CH3CH2CH3(ads) → CH3CH2CH2(ads) + H(ads) on NiAl(110) with mixed Al/Ni termination
functional: harmonic transition-state theory on RPBE//rev-vdW-DF2
log₁₀(k_−1/s⁻¹), reverse step, per site with θ = 1 for each reacting adsorbate, T = 300 °C: 7.4
log10 of the reactive sticking coefficient at 300 °C: -18.3

gas-phase reaction CH3CHCO → CH2CHCO + H
functional: r2SCAN-D4//PBE0-D3(BJ)
remark: not checked against measurements
enthalpy of reaction at 298 K: 352.9 kJ/mol

HZO (space group Pc), aluminum substituting for zirconium neighboring an oxygen-site vacancy, polar orthorhombic phase, Hf and Zr in alternate (001) planes, charge +2, spin 1/2, on the O site with 2 Hf and 2 Zr at a mean 2.19 Å, about C1 symmetry, nucleus: Zr with 7 O at 2.04 to 2.29 Å, 3.69 Å from the atom with the most spin
functional: DFT-HSE06
remark: the isotropic part lacks core polarization
⁹¹Zr anisotropic hyperfine coupling constant b (A∥ = a + 2b): -0.22 MHz

Mg_W in a-WN, mean over sites
functional: DFT-r2SCAN
remark: a learned potential made the glass
Bader charge of Mg: 1.71 e
Bader volume of Mg: 4.9 Å^3
magnetic moment of Mg: 0.0 μ_B
shortest interatomic distance from Mg: 2.06 Å

amorphous SiO2 with 4.1 OH per nm², etch step (*O)3SiF + HF(g) + iPrOH(g) → (*O)2SiF2 + *OH + CH3(CH(CH3)(OH))(g) (HF breaking the Si-O back bond, with iPrOH as the proton's relay), at the Si that starts bonded to F at 1.58, O at 1.60, O at 1.61 and O at 1.63 Å, whose 1.61 Å bond breaks, 1.45 nm² cell
functional: rev-vdW-DF2//r2SCAN+rVV10
remark: r2SCAN+rVV10 missed its lab check on barriers; one patch of a glass that a learned potential made; one site of one small amorphous model; the reference surface relaxed to a lower form; the surface is metastable, as it has a lower form
Ea (from the adsorbed state): 0.86 eV
saddle-point energy relative to the separated-reactant asymptote: -0.43 eV
backward barrier from the surface-bound products: 1.55 eV

(2×2)-O/Ru(0001) (0.25 ML, hcp hollow), surface Ru atom (bonded to 9 Ru, and to Ga of the adsorbate; 1.2 Å below the adsorbate-free surface's top heavy atom) beside reacted GaCl3 (split into ClGa (on Ru) and 2 × Cl (on Ru)), coverage 0.99 per nm²
functional: r2SCAN ΔSCF on r2SCAN+rVV10 geometries
remark: its lab check passed, but had no case like this; other products may be lower
Fermi-referenced Ru 3d5/2 XPS binding energy calibrated to a single measured peak: 279.41 eV
ruthenium 3d5/2 core-electron binding energy shift (ΔCEBE) from the same level in the substrate: -0.59 eV
initial-state contribution to the substrate-referenced ruthenium 3d5/2 binding-energy shift: -0.57 eV
final-state contribution to the Ru 3d5/2 core-level shift relative to the substrate peak: -0.02 eV

amorphous Ga-Zn oxide (Ga:Zn = 5:1), Zn atom (bonded to 4 O; to 5 O without the defect; 2.54 Å from the defect) at an O vacancy (charge +2; the missing O was bonded to 2 Ga and 2 Zn; nearest metals Ga at 2.2 Å, Ga at 2.4 Å, Zn at 2.5 Å, Zn at 2.7 Å and Ga at 3.0 Å)
functional: HSE06 on r2SCAN geometries
remark: such values missed their lab check; a learned potential made the glass; includes a lasting rearrangement of the glass; the sign means little, as η is near 1
⁶⁷Zn C_Q: 16.9 MHz

a-InGaZnO (In:Ga:Zn = 1:1:2), Zn atom (bonded to 4 O; 2.57 Å from the defect) at interstitial H (charge +1; as a hydroxyl; nearest metals Zn at 2.5 Å, Zn at 2.6 Å, Zn at 2.6 Å, Zn at 2.9 Å and Zn at 3.0 Å)
functional: DFT-r2SCAN
remark: not checked against measurements; a learned potential made the glass; includes a lasting rearrangement of the glass; without the cell's charged background, about 0.2 eV higher per unit of positive charge; with the core hole its sign may differ
initial-state contribution to the Zn 1s binding energy shift from the average over Zn atoms in the defect-free film: -0.08 eV
initial-state ΔBE(Zn 1s) vs. the same atom without the defect: 0.06 eV